{"compound": "HRbS", "space_group": "I4mm", "method": "SCAN", "volume [Å³/atom]": 28.5}
{"compound": "S₂Sb", "space_group": "C2", "method": "SCAN+rVV10", "volume [Å³/atom]": 23.8}
{"compound": "Al₂Mg₂S₂Se₃", "space_group": "P3̄m1", "method": "PBEsol+D3(BJ)", "volume [Å³/atom]": 20.9}
{"compound": "SrMgO₂ (strontium magnesium oxide)", "space_group": "P4/nmm", "method": "optB88-vdW", "volume [Å³/atom]": 13.8}
{"compound": "ScHfAu4", "space_group": "P4/mmm", "method": "r2SCAN+SOC", "volume [Å³/atom]": 18.2}
{"compound": "AlAs₃GaIn₂Sb", "space_group": "Cm", "method": "HSEsol+SOC", "volume [Å³/atom]": 26.3}
{"compound": "CdMgSSe", "space_group": "P3m1", "system": "+1% (0001) biaxial strain", "method": "AM05", "volume [Å³/atom]": 26.0}
{"compound": "Rh2ZnB2", "space_group": "I4/mmm", "method": "HSE06", "volume [Å³/atom]": 10.8}